DFT results

When a free-standing (111) film of 5 cation layers cut from cubic P-43m HfO2 (with 2 × (O replaced by NH) on each face per 44 Å² cell) is calculated with LDA on r²SCAN+rVV10 geometries (remark: not checked against measurements; the film left that phase as it relaxed, and what it became depends on the search; sensitive to the arrangement of H), the magnitude of the difference between its faces' vacuum levels is 1.79 eV.
When a substrate-free ZrO2 film 6 cation layers thick, cut parallel to the (010) plane of the monoclinic P21/c crystal (with 1 adsorbed H2O per face in a 27 Å² surface unit cell) is calculated with r²SCAN+rVV10 (remark: not checked against measurements; sensitive to the arrangement of H), the magnitude of the difference between its faces' vacuum levels is 0.27 eV and the change in ionisation energy from the bare film (from the bulk band edge, mean of both faces) is -1.11 eV.
We ran r²SCAN+rVV10 on a free-standing (010) film of 6 cation layers cut from polar orthorhombic (Pca21) Hf0.5Zr0.5O2 (polar axis c, Hf and Zr in alternate planes, with 3 H2O taken up on each face per 27 Å² cell) (remark: not checked against measurements; some molecules are loosely bound and turn easily; sensitive to the arrangement of H) and found that its magnitude of the difference between its faces' vacuum levels is 0.01 eV and its change in ionisation energy from the bare film (from the bulk band edge, mean of both faces) is -1.40 eV.